DFT (r2SCAN) predicts that Ba2AuAl4Ge3 (space group P-4m2) has a main component Vzz of the EFG tensor at Au of -24.5 ×10²¹ V/m² and an EFG asymmetry (Au) of 0.00.

DFT (r2SCAN) predicts that Au2ZrSn (space group P4/mmm) has a main component Vzz of the EFG tensor at Au of 6.83 ×10²¹ V/m², an EFG asymmetry (Au) of 0.65, a modulus of the gold nuclear quadrupole coupling e²Qq/h of 90.4 MHz and a highest NQR transition frequency for Au of 48.3 MHz.

DFT (r2SCAN) gives AuSnNb2S4 (space group P-3m1) a main component Vzz of the EFG tensor at Au of -40.6 ×10²¹ V/m², an EFG asymmetry (Au) of 0.00, a modulus of the gold nuclear quadrupole coupling e²Qq/h of 537 MHz and a highest NQR transition frequency for Au of 269 MHz.

r2SCAN+rVV10 predicts that La3As2 (space group R-3m) has a main component Vzz of the EFG tensor at As of 0.94 ×10²¹ V/m², an EFG asymmetry (As) of 0.00, a modulus of the arsenic nuclear quadrupole coupling e²Qq/h of 7.08 MHz and a highest NQR transition frequency for As of 3.54 MHz.

DFT (r2SCAN) predicts that La3AuGa2 (space group P4/mmm) has a main component Vzz of the EFG tensor at Au of -2.27 ×10²¹ V/m², an EFG asymmetry (Au) of 0.00, a modulus of the gold nuclear quadrupole coupling e²Qq/h of 30.0 MHz and a highest NQR transition frequency for Au of 15.0 MHz.

DFT (r2SCAN) predicts that Ca2AuSn (space group P4/mmm) has a main component Vzz of the EFG tensor at Au of -2.52 ×10²¹ V/m² and an EFG asymmetry (Au) of 0.00.

DFT (r2SCAN) gives Mg3RhIr2Sn3 (space group P-62m) a main component Vzz of the EFG tensor at Ir of 10.0 ×10²¹ V/m², an EFG asymmetry (Ir) of 0.00, a modulus of the iridium nuclear quadrupole coupling e²Qq/h of 198 MHz and a highest NQR transition frequency for Ir of 99.1 MHz.

DFT (r2SCAN) gives KMnOsO6 (space group P312) a main component Vzz of the EFG tensor at Os of -29.0 ×10²¹ V/m², an EFG asymmetry (Os) of 0.26, a modulus of the osmium nuclear quadrupole coupling e²Qq/h of 603 MHz and a highest NQR transition frequency for Os of 305 MHz.

r2SCAN+rVV10 predicts that La4SbAs2 (space group Cmcm) has a main component Vzz of the EFG tensor at Sb of 9.62 ×10²¹ V/m², an EFG asymmetry (Sb) of 0.84, a modulus of the antimony nuclear quadrupole coupling e²Qq/h of 126 MHz, a highest NQR transition frequency for Sb of 34.3 MHz, a main component Vzz of the EFG tensor at As of -1.33 ×10²¹ V/m² and an EFG asymmetry (As) of 0.80.

DFT (r2SCAN) gives CaTiIr2Ge (space group I-4m2) a main component Vzz of the EFG tensor at Ir of -29.6 ×10²¹ V/m², an EFG asymmetry (Ir) of 0.55, a modulus of the iridium nuclear quadrupole coupling e²Qq/h of 584 MHz and a highest NQR transition frequency for Ir of 306 MHz.

DFT (r2SCAN) gives Rb2Na2IrO4 (space group P2_1/c) a main component Vzz of the EFG tensor at Ir of 53.1 ×10²¹ V/m², an EFG asymmetry (Ir) of 0.11, a modulus of the iridium nuclear quadrupole coupling e²Qq/h of 1047 MHz and a highest NQR transition frequency for Ir of 525 MHz.

DFT (r2SCAN) gives MnPt2Zn2 (space group Cmmm) a main component Vzz of the EFG tensor at Pt of -18.0 ×10²¹ V/m² and an EFG asymmetry (Pt) of 0.60.